Calculated properties

Q: What does r2SCAN's harmonic phonons, and in part a learned potential's expansion of a structure that it relaxed and DFT didn't give for Sr2PbZrO6 (P21/c)?
A: The ΔE_g(ZPR) with r²SCAN phonons is -468 meV, the zero-point plus thermal band-gap renormalisation at 300 K (r²SCAN phonons) is -610 meV and the temperature coefficient of the band gap near 300 K is -0.849 meV/K.

Q: What does r2SCAN's harmonic phonons, and in part a learned potential's expansion of a structure that it relaxed and DFT didn't give for calcite-type aluminum orthoborate (R3̄c, rhombohedral)?
A: The ΔE_g(ZPR) with r²SCAN phonons is -779 meV, the zero-point plus thermal band-gap renormalisation at 300 K (r²SCAN phonons) is -834 meV and the dE_g/dT near 300 K (r2SCAN phonons) is -0.482 meV/K.